First-principles data

CaH3IO6 in R3 by r²SCAN+rVV10 -> formation energy from the elements -1.22 eV per atom
AuTaV2O8 in C2/m, #12 by r²SCAN+U -> calculated density 4.59 g/cc, energy above the convex hull of competing phases 52 meV/atom
Mg3CoO4 in I-43m, #217 by r²SCAN+U (remark: the magnetic order is undecided) -> maximum local magnetic moment 2.61 Bohr magnetons, μ_0M_s 0.47 T, FM stabilisation energy against the most favourable competing order 0.0 meV per magnetic atom
elpasolite Cs2NaCeF6 by r²SCAN+U -> volume 19.5 A^3/atom
CsRbHg in R3m, #160 by vdW-DF-cx -> sliding barrier ΔE_slide 0.67 meV/Å², barrier height for layer gliding (at the higher-barrier gap where there are two) 0.67 meV/Å²
Ba4ZrO6 in R-3c, #167 by r2SCAN -> volume 18.4 A^3/atom
Ca2LaCd2Ge2O8(AsO4) in Ibca, #73 by r2SCAN -> total magnetic moment per atom 0.00 μB per atom
Sc4PbBi3 in Pm-3m, #221 by r²SCAN+rVV10 -> volume 26.6 A^3/atom
MgZnPN3 in Cc, #9 by r²SCAN+U, scaled to measurement -> Mn²⁺ luminescence energy from r2SCAN+U 1.94 eV
KZr2N2Se2 in R-3m, (01-18) surface by r2SCAN -> electron work function 4.96 eV
FrRbS in P63/mmc by rev-vdW-DF2 -> total magnetic moment per atom 0.00 μB per atom
MgZn3Ga2Sb2N8 in P1 by r²SCAN+rVV10 -> G 79 GPa, modulus of elasticity 204 GPa
La2Mo3S12 in P-42_1m, #113 by r2SCAN -> total magnetic moment per atom 0.00 μB per atom
Al3TeS2 in Cm by r2SCAN -> calculated density 2.88 g/cc, energy above the convex hull of competing phases 46 meV/atom, atomisation energy per atom 3.97 eV per atom
wolframite-type MnMoO4 by r²SCAN+U -> maximum local magnetic moment 4.11 Bohr magnetons, μ_0M_s 0.00 T, FM stabilisation energy against the most favourable competing order -6 meV per magnetic atom
HfWC2 in I41/amd, (100) surface by r2SCAN -> surface energy γ 1.45 J m⁻²
ordered In0.5Ga1.5O3 in P-1, #2 by r2SCAN -> calculated density 6.13 g/cc, energy above the convex hull of competing phases 12 meV/atom, atomisation energy per atom 4.81 eV per atom
Sc2HfN in P3m1, #156 by r2SCAN (remark: the magnetic order is undecided) -> total magnetic moment per atom 0.11 μB per atom
PbGd8O13 in P21/m by r2SCAN -> theoretical bandgap 3.13 eV
KLiCuPO4 in C2 by HSE06 -> theoretical bandgap 3.62 eV
CuZn2InTe2Se2 in C2, #5 by HSE06 with spin-orbit coupling -> offset of the lowest direct bandgap above the fundamental bandgap (HSE06 hybrid functional with spin–orbit interaction) 0.00 eV, SOC-induced band gap narrowing (HSE06) 0.17 eV
W7Zn in Im-3m, #229 by r2SCAN -> G 131 GPa, modulus of elasticity 342 GPa
FeCr3N4 in P4/mmm, #123 by r2SCAN -> calculated density 6.18 g/cc, energy above the convex hull of competing phases 54 meV/atom, atomisation energy per atom 4.92 eV per atom
Ba3Pt7Au8 in P-62m, #189, (20-21) face by r2SCAN -> surface energy γ 1.25 J m⁻²